DFT results

r2SCAN+D3(BJ) predicts that a neutral Ti vacancy (site 1 of 2) in HfTi4Te10 (P-3m1) (45-atom cell) has a near-Fermi-level density of states (DOS, window half-width ≈ 0.4 eV) of 0.481 states/eV per atom.
vdW-DF-C09 predicts that AgNCO (P21/m) has a harmonic mean of the directional hole effective masses of 1.610 m0.
PBEsol+D3 gives a neutral Se vacancy (next to 1 Al and 2 In) in AgIn4AlSe8 (P-42m) (28-atom cell, from the pure elements) (remark: doubtful: it includes the strain energy of another functional's geometry) a formation energy of 2.31 eV.
HSE06 gives a (110) film of MgSc3Ir2 (about 9 Å thick (on the ordered crystal's own axes)) (remark: doubtful: this k-mesh is coarse for a metal) a work function Φ of 3.83 eV.
r2SCAN predicts that tetragonal BaAlSiF(100) surface (P4/nmm) (16.8 Å thick layer) has a surface energy σ of 0.74 J/m2.
r2SCAN gives monoclinic Sc2CoSi2 (C2/m) an a-axis length of 9.845 angstrom, a lattice parameter b of 3.939 angstrom, a lattice parameter c of 9.410 angstrom and a conventional unit-cell parameter β of 118.9 °.
HSE12s predicts that a (100) thin film of Ni2AuZn (around 8 Å in thickness, indices relative to the ordered structure's axes, outermost Au exchanged for Pt) has a theoretical band-gap energy of 0.00 eV.
PBEsol predicts that a neutral Sb_i center in monoclinic In3Al3As4Sb2 (Cm) (supercell size: 36 atoms) has a theoretical occupied-unoccupied gap of 0.000 eV.
PBEsol gives a neutral Sn vacancy in Sn3Sb4 (P-43m) (28-atom cell) (remark: doubtful: the moment doesn't fit the electron count, so bands are partly filled on this k-mesh) a theoretical occupied-unoccupied gap of 0.000 eV.
vdW-DF3-opt2 predicts that hexagonal GaB5N6 (P-62m) has an atomic volume of 9.6 A^3/atom.
HSE06 gives trigonal Hf2ZrC2N(11-20) surface (P-3m1) (8.1 Å thick layer) (remark: doubtful: it includes the strain energy of another functional's geometry) a surface energy σ of 3.54 J/m2.
DD-RSH-CAM predicts that tin-site rhenium in Sn<sub>6</sub>SiO<sub>8</sub> (I-4m2, No. 119) (substituted fraction x = 1/12) (remark: doubtful) has a theoretical maximum bandgap in the neighbourhood of the Fermi energy of 1.423 eV and a theoretical occupied-unoccupied gap of 1.423 eV.
r2SCAN gives orthorhombic Ca2In8Sn (Cmmm) an a-axis length of 6.602 angstrom, a lattice parameter b of 6.616 angstrom and a lattice parameter c of 13.65 angstrom.
AM05 gives alpha-Fe2O3(11-20) surface (9.4 Å thick layer) a total magnetic moment per atom of 1.25 μ_B/atom.
r2SCAN gives Au substituting for Be in BeH2O2 (P212121) (1 in 8) a substitutional energy of 8.38 eV.
mBEEF predicts that a neutral Ge_i center in orthorhombic SnGe11 (Pmm2) (24-atom supercell, Ge-rich conditions) (remark: doubtful: it includes the strain energy of another functional's geometry) has a formation energy of 3.53 eV.